Calculated properties

Compound & Case & Theory & Remark & Result \\
\hline
N on O's site in amorphous In-Ga-Zn oxide (In:Ga:Zn = 1:1:2) & at an O site originally bonded to Ga at 1.80 Å, Ga at 1.88 Å, Zn at 1.96 Å & HSE & a learned potential made the glass; not checked against measurements, and a related check on crystals missed; one site in one model & energy of reaction of ½N$_{2}$ with the oxygen vacancy of charge 0 to give a filled site of charge -1 (Fermi level at the bottom of the conduction band, negative if energetically favourable) -0.41 eV; energy of reaction of ½N$_{2}$ with the oxygen vacancy of charge +2 to give a filled site of charge -1 (Fermi level at the bottom of the conduction band, negative if energetically favourable) -0.53 eV \\
one N atom replacing one O atom in amorphous In-Ga-Zn oxide (In:Ga:Zn atomic ratio 2:3:1) & site: O, original bonds: O–Ga 1.85 Å, O–Ga 2.02 Å, O–In 2.09 Å & DD-PBE0 & a learned potential made the glass; not checked against measurements, and a related check on crystals missed; one site in one model; includes a lasting rearrangement of the glass & energy of reaction of ½N$_{2}$ with the oxygen vacancy of charge 0 to give a filled site of charge -1 (Fermi level at the bottom of the conduction band, negative if energetically favourable) 0.49 eV; energy of reaction of ½N$_{2}$ with the oxygen vacancy of charge +2 to give a filled site of charge -1 (Fermi level at the bottom of the conduction band, negative if energetically favourable) -0.01 eV \\
F-doped amorphous In-Ga-O (one F_O, In:Ga = 1:1) & O site, originally CN = 4 with r(Ga–O) = 1.82, 2.01 Å and r(In–O) = 2.16, 2.20 Å & r²SCAN & a learned potential made the glass; not checked against measurements; one site in one model & energy of reaction of ½F$_{2}$ with the oxygen vacancy of charge 0 to give a filled site of charge +1 (Fermi level at the bottom of the conduction band, negative if energetically favourable) -4.50 eV; energy of reaction of ½F$_{2}$ with the oxygen vacancy of charge +2 to give a filled site of charge +1 (Fermi level at the bottom of the conduction band, negative if energetically favourable) -3.44 eV \\
amorphous InGaZnO$_{4}$ with one O atom replaced by N & threefold O site in the pristine host, with Ga at 1.84 Å, Zn at 1.96 Å and In at 2.19 Å & DD-PBE0 & a learned potential made the glass; not checked against measurements, and a related check on crystals missed; one site in one model; includes a lasting rearrangement of the glass & energy of reaction of ½N$_{2}$ with the oxygen vacancy of charge 0 to give a filled site of charge -1 (Fermi level at the bottom of the conduction band, negative if energetically favourable) -0.30 eV; energy of reaction of ½N$_{2}$ with the oxygen vacancy of charge +2 to give a filled site of charge -1 (Fermi level at the bottom of the conduction band, negative if energetically favourable) -0.41 eV \\
F-doped amorphous Ga-Zn-O (one F_O, Ga:Zn = 1:5) & mean across sites & r²SCAN & a learned potential made the glass; not checked against measurements & energy of reaction of ½F$_{2}$ with the oxygen vacancy of charge 0 to give a filled site of charge +1 (Fermi level at the bottom of the conduction band, negative if energetically favourable) -4.35 eV; energy of reaction of ½F$_{2}$ with the oxygen vacancy of charge +2 to give a filled site of charge +1 (Fermi level at the bottom of the conduction band, negative if energetically favourable) -4.69 eV \\
F-doped amorphous Ga-Zn-O (one F_O, Ga:Zn = 1:2) & at the oxygen site with four zinc nearest neighbours at 1.95, 1.97, 2.00 and 2.02 Å prior to defect formation & DD-PBE0 & a learned potential made the glass; not checked against measurements; one site in one model & energy of reaction of ½F$_{2}$ with the oxygen vacancy of charge 0 to give a filled site of charge +1 (Fermi level at the bottom of the conduction band, negative if energetically favourable) -4.08 eV; energy of reaction of ½F$_{2}$ with the oxygen vacancy of charge +2 to give a filled site of charge +1 (Fermi level at the bottom of the conduction band, negative if energetically favourable) -5.53 eV \\
one F atom replacing one O atom in amorphous In-Ga-Zn oxide (In:Ga:Zn atomic ratio 3:2:1) & mean across sites & r²SCAN & a learned potential made the glass; not checked against measurements & energy of reaction of ½F$_{2}$ with the oxygen vacancy of charge 0 to give a filled site of charge +1 (Fermi level at the bottom of the conduction band, negative if energetically favourable) -4.91 eV; energy of reaction of ½F$_{2}$ with the oxygen vacancy of charge +2 to give a filled site of charge +1 (Fermi level at the bottom of the conduction band, negative if energetically favourable) -4.40 eV \\
one F atom replacing one O atom in amorphous In-Ga-Zn oxide (In:Ga:Zn atomic ratio 4:1:1) & site: O, original bonds: O–Ga 1.85 Å, O–Ga 1.87 Å, O–In 2.13 Å & DD-PBE0 & a learned potential made the glass; not checked against measurements; one site in one model & energy of reaction of ½F$_{2}$ with the oxygen vacancy of charge 0 to give a filled site of charge +1 (Fermi level at the bottom of the conduction band, negative if energetically favourable) -4.19 eV; energy of reaction of ½F$_{2}$ with the oxygen vacancy of charge +2 to give a filled site of charge +1 (Fermi level at the bottom of the conduction band, negative if energetically favourable) -4.12 eV \\